{"compound": "PuHF5", "space_group": "C2/c, monoclinic", "method": "r2SCAN+rVV10 shifted to the HSE06 gap", "refractive index extrapolated to infinite wavelength": 1.54, "electronic part of the relative permittivity (εel)": 2.36, "index of refraction n for 589 nm light": 1.55, "zero-frequency electronic birefringence Δn(0)": 0.119, "refractive-index anisotropy at 589 nm": 0.126, "constringence": 62}
{"compound": "VFeCl6", "space_group": "C2/c, monoclinic", "method": "r2SCAN+U+rVV10 shifted to the HSE06 gap", "refractive index extrapolated to infinite wavelength": 2.02, "electronic part of the relative permittivity (εel)": 4.07, "index of refraction n for 589 nm light": 2.14, "zero-frequency electronic birefringence Δn(0)": 0.096, "refractive-index anisotropy at 589 nm": 0.146, "E_onset (direct absorption, α = 1/μm) [eV]": 2.51}
{"compound": "LiZn4As3", "space_group": "R-3m", "method": "r2SCAN shifted to the HSE06 gap", "refractive index extrapolated to infinite wavelength": 3.53, "electronic part of the relative permittivity (εel)": 12.5, "index of refraction n for 589 nm light": 4.52, "zero-frequency electronic birefringence Δn(0)": 0.087, "refractive-index anisotropy at 589 nm": 0.224, "E_onset (direct absorption, α = 1/μm) [eV]": 1.75}
{"compound": "Ca2NaSbCl8", "space_group": "P2/m, monoclinic", "method": "r2SCAN+rVV10 shifted to the HSE06 gap", "refractive index extrapolated to infinite wavelength": 1.86, "electronic part of the relative permittivity (εel)": 3.47, "index of refraction n for 589 nm light": 1.93, "zero-frequency electronic birefringence Δn(0)": 0.027, "refractive-index anisotropy at 589 nm": 0.026, "constringence": 18}
{"compound": "AgSrF5", "space_group": "C2/c, monoclinic", "method": "r2SCAN shifted to the HSE06 gap", "refractive index extrapolated to infinite wavelength": 1.97, "electronic part of the relative permittivity (εel)": 3.88, "index of refraction n for 589 nm light": 3.08, "zero-frequency electronic birefringence Δn(0)": 0.725, "refractive-index anisotropy at 589 nm": 2.798, "E_onset (direct absorption, α = 1/μm) [eV]": 2.02}
{"compound": "SrMgF4 (strontium magnesium tetrafluoride)", "space_group": "P2_1, monoclinic", "method": "r2SCAN shifted to the HSE06 gap", "refractive index extrapolated to infinite wavelength": 1.43, "electronic part of the relative permittivity (εel)": 2.05, "index of refraction n for 589 nm light": 1.44, "zero-frequency electronic birefringence Δn(0)": 0.014, "refractive-index anisotropy at 589 nm": 0.014, "constringence": 120}
{"compound": "In3AuAg3O8", "space_group": "P-1, triclinic", "method": "r2SCAN shifted to the HSE06 gap", "refractive index extrapolated to infinite wavelength": 2.39, "electronic part of the relative permittivity (εel)": 5.72, "index of refraction n for 589 nm light": 2.29, "zero-frequency electronic birefringence Δn(0)": 0.329, "refractive-index anisotropy at 589 nm": 0.361, "E_onset (direct absorption, α = 1/μm) [eV]": 1.46}
{"compound": "MgTl3Li3Br8", "space_group": "R-3m, rhombohedral", "method": "r2SCAN+rVV10 shifted to the HSE06 gap", "refractive index extrapolated to infinite wavelength": 2.01, "electronic part of the relative permittivity (εel)": 4.03, "index of refraction n for 589 nm light": 2.08, "zero-frequency electronic birefringence Δn(0)": 0.126, "refractive-index anisotropy at 589 nm": 0.148, "constringence": 19}
{"compound": "Sr2GeO4 (strontium orthogermanate)", "space_group": "I4/mmm, tetragonal", "method": "r2SCAN shifted to the HSE06 gap", "refractive index extrapolated to infinite wavelength": 1.88, "electronic part of the relative permittivity (εel)": 3.54, "index of refraction n for 589 nm light": 1.91, "zero-frequency electronic birefringence Δn(0)": 0.019, "refractive-index anisotropy at 589 nm": 0.021, "constringence": 45}
{"compound": "CsTlSnSe2", "space_group": "C2/m", "method": "r2SCAN+rVV10 shifted to the HSE06 gap", "refractive index extrapolated to infinite wavelength": 2.59, "electronic part of the relative permittivity (εel)": 6.70, "index of refraction n for 589 nm light": 2.81, "zero-frequency electronic birefringence Δn(0)": 0.136, "refractive-index anisotropy at 589 nm": 0.099, "E_onset (direct absorption, α = 1/μm) [eV]": 1.54}
{"compound": "Rb2PdBr3Cl", "space_group": "Amm2", "method": "r2SCAN+rVV10 shifted to the HSE06 gap", "refractive index extrapolated to infinite wavelength": 1.78, "electronic part of the relative permittivity (εel)": 3.16, "index of refraction n for 589 nm light": 1.83, "zero-frequency electronic birefringence Δn(0)": 0.247, "refractive-index anisotropy at 589 nm": 0.305, "E_onset (direct absorption, α = 1/μm) [eV]": 3.60}
{"compound": "NaBa3MoO6", "space_group": "C2/c", "method": "r2SCAN+U shifted to the HSE06 gap", "refractive index extrapolated to infinite wavelength": 2.10, "electronic part of the relative permittivity (εel)": 4.42, "index of refraction n for 589 nm light": 1.95, "zero-frequency electronic birefringence Δn(0)": 0.042, "refractive-index anisotropy at 589 nm": 0.275, "E_onset (direct absorption, α = 1/μm) [eV]": 1.80}
{"compound": "TcLi4H5", "space_group": "I4/m, tetragonal", "method": "r2SCAN shifted to the HSE06 gap", "refractive index extrapolated to infinite wavelength": 2.29, "electronic part of the relative permittivity (εel)": 5.27, "index of refraction n for 589 nm light": 2.49, "zero-frequency electronic birefringence Δn(0)": 0.075, "refractive-index anisotropy at 589 nm": 0.065, "E_onset (direct absorption, α = 1/μm) [eV]": 2.41}
{"compound": "PbZn2Cs4Ge", "space_group": "Amm2, orthorhombic", "method": "r2SCAN shifted to the HSE06 gap + SOC", "refractive index extrapolated to infinite wavelength": 3.15, "electronic part of the relative permittivity (εel)": 9.89, "index of refraction n for 589 nm light": 3.45, "zero-frequency electronic birefringence Δn(0)": 0.726, "refractive-index anisotropy at 589 nm": 0.950, "E_onset (direct absorption, α = 1/μm) [eV]": 1.06}
{"compound": "Ag2N11H3", "space_group": "P2_1/c, monoclinic", "method": "r2SCAN shifted to the HSE06 gap", "refractive index extrapolated to infinite wavelength": 1.74, "electronic part of the relative permittivity (εel)": 3.04, "index of refraction n for 589 nm light": 1.77, "zero-frequency electronic birefringence Δn(0)": 0.137, "refractive-index anisotropy at 589 nm": 0.145, "constringence": 40}
{"compound": "B2O3 (diboron trioxide)", "space_group": "C2/m, monoclinic", "method": "r2SCAN+rVV10 shifted to the HSE06 gap", "refractive index extrapolated to infinite wavelength": 1.60, "electronic part of the relative permittivity (εel)": 2.57, "index of refraction n for 589 nm light": 1.62, "zero-frequency electronic birefringence Δn(0)": 0.138, "refractive-index anisotropy at 589 nm": 0.144, "constringence": 81, "measured": "B2O3 (amorphous, glass): refractive index 1.4654 (at 589 nm, 0.01 mol% Na2O); B2O3 (hexagonal, P3121): size of the birefringence 0.033"}